Simulation summary

compound & symmetry & system & method & remark & surface energy γ [J/m2] \\
\hline
PtGeTe & Pca21 & (010) surface, 18.9 Å film & r²SCAN+rVV10 & doubtful: it includes the strain energy of another functional's geometry & 0.85 \\
(001)-oriented BaCuBSe$_{3}$ surface & No. 12 & 14.1 Å slab & SCAN+rVV10 & doubtful: it includes the strain energy of another functional's geometry & 0.25 \\
(001)-oriented UTcC$_{2}$ surface & No. 62 & 5.5 Å slab & HSEsol & doubtful: it includes the strain energy of another functional's geometry & 3.12 \\
(11$\bar{2}$0)-oriented InMnVF$_{6}$ surface & No. 149 & 11.0 Å slab & PET-OMat-S (machine-learned potential) & - & 0.43 \\
CuSn4 & P4/nbm & (100) surface, 12.6 Å film & PBEsol & doubtful: this method may have relaxed the cell to another structure than the given one & 0.68 \\
(11$\bar{2}$0)-oriented ordered Cd$_{0.8}$Hg$_{0.2}$Se surface & No. 160 & 4.3 Å slab & LDA & doubtful: it includes the strain energy of another functional's geometry & 0.39 \\
(100)-oriented Y$_{2}$HfGa$_{2}$ surface & No. 127 & 18.2 Å slab & r²SCAN+SOC & doubtful: it includes the strain energy of another functional's geometry & 1.74 \\
FeCoPt & Imm2 & (100) surface, 6.6 Å film & SevenNet-0 (machine-learned potential) & - & 2.04 \\